Simulation summary

| Crystal | Method | Remark | Shortest Si–Rh bond length between adsorbate and surface [angstrom] | Shortest H–Rh bond length between adsorbate and surface [angstrom] | Shortest C–Si bond length between adsorbate and surface [angstrom] | Shortest C–Rh bond length between adsorbate and surface [angstrom] | Maximum Si-H bond length within the adsorbate [angstrom] | Length of the Si–C bond in the adsorbed state [angstrom] |
|---|---|---|---|---|---|---|---|---|
| adsorbed cyclo[CH(SiH3)CHCHCHCH] species on (011)-oriented, silicon-terminated RhSi (isostructural with MnP, axes chosen so that b < a < c) | rev-vdW-DF2 | a pose with a barely broken bond is lower; some starts fell apart, so it may be short-lived | 2.48 | 1.77 | 1.93 | 2.37 | 1.89 | 1.89 |